| Crystal | Symmetry | Case | Method | Result |
|---|---|---|---|---|
| HfWO₄ | Cmmm | - | PBEsol | density of states within about 0.2 eV of the Fermi level 0.701 states/eV per atom; shear modulus (Hill average) 80.60 GPa; Young's modulus (Hill average) 218.6 GPa; Poisson's ratio (Hill average) 0.356; longitudinal speed of sound in a polycrystal 6.017 km/s; transverse speed of sound in a polycrystal 2.843 km/s |
| RuAl | - | film, in (110) orientation,, about 8 Å thick, with Ti for the outermost Al | PBE | mean distance to the nearest neighbour 2.595 Å; height between the outermost atoms 6.385 Å; distance from a replaced site to the nearest atom of the rest of the film 2.589 Å |
| Pd₃PtGe₂Si₂ | Pm | - | PBEsol | lattice constant a 5.631 Å; lattice constant b 3.555 Å; lattice constant c 6.107 Å; density 9.721 g/cm³; mean distance to the nearest neighbour 2.452 Å; mean distance from Pt to its 6 nearest neighbours 2.527 Å |
| ScBi2AlO6 | R3 | - | PBEsol | bulk modulus 122 GPa |
| PtAl₇ | Fmmm | - | PBEsol | lattice constant a 5.634 Å; lattice constant b 5.622 Å; lattice constant c 15.62 Å; density 5.155 g/cm³; mean distance to the nearest neighbour 2.754 Å; mean distance from Pt to its 12 nearest neighbours 2.766 Å |
| Lu₄S₅O | C2 | (100) slab, 19.6 Å film | PBEsol | electron affinity 3.24 eV |
| L10 NiZn | - | neutral Ni vacancy, 32-atom cell | PBE | density of states within about 0.4 eV of the Fermi level 0.409 states/eV per atom |
| ScNbC₂ | R3̄m | neutral C vacancy, under -0.5% of biaxial strain in the (0001) plane ({111} on the underlying cubic axes), 28-atom cell, from the pure elements | r²SCAN | formation energy 0.61 eV |